| Crystal | Space group | Functional | Result |
|---|---|---|---|
| CaY5As6 | C2/m | r²SCAN+rVV10 | interband ε2 (3 eV) 6.3; interband ε2 (5 eV) 8.7 |
| tetragonal SrLa3Ge8 | P-4m2 | DFT-r2SCAN | interband ε2 (3 eV) 14; interband ε2 (5 eV) 8.7 |
| tetragonal Ni5Cu2Ga | I4/mmm | DFT-r2SCAN | interband ε2 (0.5 eV) 74; interband ε2 (0.75 eV) 73; interband ε2 (1 eV) 59; interband ε2 (1.25 eV) 39; interband ε2 (1.5 eV) 32; interband ε2 (2 eV) 20 |
| trigonal MgPd3In2 | P-3m1 | DFT-r2SCAN | interband ε2 (3 eV) 8.7; interband ε2 (5 eV) 6.0 |
| tetragonal FePd4 | I4/m | DFT-r2SCAN | interband ε2 (0.5 eV) 93; interband ε2 (0.75 eV) 76; interband ε2 (1 eV) 56; interband ε2 (1.25 eV) 56; interband ε2 (1.5 eV) 45; interband ε2 (2 eV) 25 |
| ThNiSiH | P3m1 | DFT-r2SCAN | interband ε2 (3 eV) 15; interband ε2 (5 eV) 7.7 |
| B2 TiCo | Pm-3m | DFT-r2SCAN | interband ε2 (0.5 eV) 28; interband ε2 (0.75 eV) 23; interband ε2 (1 eV) 9.0; interband ε2 (1.25 eV) 9.7; interband ε2 (1.5 eV) 13; interband ε2 (2 eV) 18 |
| tetragonal FeNi2Zn | I4/mmm | DFT-r2SCAN | interband ε2 (0.5 eV) 39; interband ε2 (0.75 eV) 26; interband ε2 (1 eV) 20; interband ε2 (1.25 eV) 18; interband ε2 (1.5 eV) 19; interband ε2 (2 eV) 28 |
| La2Au3Ge | Fmmm | DFT-r2SCAN | interband ε2 (0.5 eV) 58; interband ε2 (0.75 eV) 40; interband ε2 (1 eV) 41; interband ε2 (1.25 eV) 27; interband ε2 (1.5 eV) 21; interband ε2 (2 eV) 13 |
| tetragonal ScGa | P4/mmm | DFT-r2SCAN | interband ε2 (3 eV) 16; interband ε2 (5 eV) 12 |
| hexagonal La3Pd3Au2 | P-62m | DFT-r2SCAN | interband ε2 (3 eV) 12; interband ε2 (5 eV) 8.1 |
| orthorhombic Hf6ZrAl | Amm2 | DFT-r2SCAN | interband ε2 (3 eV) 11; interband ε2 (5 eV) 8.4 |
| hexagonal SnGe | P6_3mc | DFT-r2SCAN | interband ε2 (0.5 eV) 2.7; interband ε2 (0.75 eV) 3.0; interband ε2 (1 eV) 3.1; interband ε2 (1.25 eV) 3.5; interband ε2 (1.5 eV) 7.6; interband ε2 (2 eV) 11 |
| hexagonal V2Ru3Ir3 | P-6m2 | DFT-r2SCAN | interband ε2 (0.5 eV) 119; interband ε2 (0.75 eV) 59; interband ε2 (1 eV) 45; interband ε2 (1.25 eV) 47; interband ε2 (1.5 eV) 47; interband ε2 (2 eV) 47 |
| orthorhombic Mg2In3Sn | Fmmm | DFT-r2SCAN | interband ε2 (3 eV) 9.8; interband ε2 (5 eV) 1.9 |
| hexagonal Ba2Pt3Zn6 | P-62m | DFT-r2SCAN | interband ε2 (3 eV) 11; interband ε2 (5 eV) 4.5 |
| PdAg2Au | I4/mmm | DFT-r2SCAN | interband ε2 (3 eV) 9.6; interband ε2 (5 eV) 4.4 |
| rhombohedral Ba2Ag6ZnGa | R-3m | DFT-r2SCAN | interband ε2 (3 eV) 5.9; interband ε2 (5 eV) 4.1 |
| tetragonal SrPtGa3 | I4mm | DFT-r2SCAN | interband ε2 (3 eV) 6.0; interband ε2 (5 eV) 5.7 |
| tetragonal CaPd2Al4 | P4_2/mnm | DFT-r2SCAN | interband ε2 (0.5 eV) 102; interband ε2 (0.75 eV) 72; interband ε2 (1 eV) 45; interband ε2 (1.25 eV) 33; interband ε2 (1.5 eV) 27; interband ε2 (2 eV) 19 |
| orthorhombic Zr3N2 | Immm | DFT-r2SCAN | interband ε2 (3 eV) 10; interband ε2 (5 eV) 4.9 |
| monoclinic Au3In2Ga2 | C2/m | DFT-r2SCAN | interband ε2 (0.5 eV) 89; interband ε2 (0.75 eV) 66; interband ε2 (1 eV) 58; interband ε2 (1.25 eV) 41; interband ε2 (1.5 eV) 31; interband ε2 (2 eV) 22 |
| orthorhombic PdPt5Sb2 | Pbam | DFT-r2SCAN | interband ε2 (3 eV) 17; interband ε2 (5 eV) 9.2 |
| orthorhombic TbNiSi2 | Cmcm | DFT-r2SCAN | interband ε2 (0.5 eV) 37; interband ε2 (0.75 eV) 21; interband ε2 (1 eV) 16; interband ε2 (1.25 eV) 16; interband ε2 (1.5 eV) 17; interband ε2 (2 eV) 18 |
| cubic YGa | Pm-3m | DFT-r2SCAN | interband ε2 (0.5 eV) 1.3; interband ε2 (0.75 eV) 7.4; interband ε2 (1 eV) 24; interband ε2 (1.25 eV) 44; interband ε2 (1.5 eV) 38; interband ε2 (2 eV) 30 |
| trigonal GaGeSb | P-3m1 | r²SCAN+rVV10 | interband ε2 (0.5 eV) 2.2; interband ε2 (0.75 eV) 4.0; interband ε2 (1 eV) 3.6; interband ε2 (1.25 eV) 5.4; interband ε2 (1.5 eV) 13; interband ε2 (2 eV) 12 |
| tetragonal LaPd2SnP | P4/nmm | DFT-r2SCAN | interband ε2 (0.5 eV) 48; interband ε2 (0.75 eV) 36; interband ε2 (1 eV) 23; interband ε2 (1.25 eV) 18; interband ε2 (1.5 eV) 15; interband ε2 (2 eV) 14 |
| La2Rh3Ir | R-3m | DFT-r2SCAN | interband ε2 (3 eV) 18; interband ε2 (5 eV) 9.7 |
| orthorhombic NbV2Si | Cmcm | DFT-r2SCAN | interband ε2 (3 eV) 20; interband ε2 (5 eV) 9.0 |
| Ti4Rh3 | R-3 | DFT-r2SCAN | interband ε2 (3 eV) 16; interband ε2 (5 eV) 12 |
| Sc6InAs2Se3 | C2/m | DFT-r2SCAN | interband ε2 (3 eV) 8.3; interband ε2 (5 eV) 8.7 |
| LiSr2AlSi2 | Ibam | DFT-r2SCAN | interband ε2 (3 eV) 19; interband ε2 (5 eV) 6.8 |